Simulation summary

compound, symmetry, functional, result
Mg2Ag4Ga5, Immm, DFT-r2SCAN, volume 18.1 Å³/atom
Ca2BiH, P4/nmm, DFT-HSE06, calculated least direct gap 1.78 eV; calculated band gap with spin-orbit coupling 0.46 eV; calculated least direct gap with spin-orbit coupling 1.39 eV
TlCoCl3, Pbca, r²SCAN+U, shear modulus 7.6 GPa; Young's modulus 20.5 GPa; Poisson ratio 0.34; density 4.92 g/cm³; hydrostatic bulk modulus 21.8 GPa; universal anisotropy index 2.1
LiSr2CuAs2, P-6m2, DFT-r2SCAN, mean electron mass 0.58 m_e
Zr8C4O3, C2/m, DFT-r2SCAN, plasma frequency 3.28 eV; rms Fermi velocity 3.96 ×10⁵ m/s; resistivity times mean free path 19.8 ×10⁻¹⁶ Ω m²; lowest plasma frequency 2.76 eV; highest plasma frequency 3.61 eV; resistivity times mean free path along best axis 17.3 ×10⁻¹⁶ Ω m²
LiLu2S3, Immm, DFT-r2SCAN, calculated band gap 0.00 eV
LaAl, Cmcm, DFT-r2SCAN, states at the Fermi level 0.35 per eV per atom
BaNiRhZn, R3m, DFT-r2SCAN, nearest neighbours (Ni–Zn) 2.51 Å; nearest neighbours (Rh–Zn) 2.51 Å; nearest neighbours (Ba–Ni) 2.88 Å
TiMoP, P-62m, DFT-r2SCAN, elastic constant (C11) 386 GPa; elastic constant (C12) 171 GPa; elastic constant (C13) 131 GPa; elastic constant (C33) 344 GPa; elastic constant (C44) 130 GPa
KSc(CO3)2, R-3, DFT-r2SCAN, energy of formation -2.27 eV/atom
Cr2ZrTe4, C2/m, r²SCAN+rVV10, quadrupole coupling size (Zr) 10.6 MHz; highest NQR line (Zr) 3.16 MHz
La4ZnSi, F-43m, DFT-r2SCAN, "electrons per atom (filled shells, Si 3p) 2.9; band centre from the Fermi level (filled shells, Si 3p) -1.78 eV"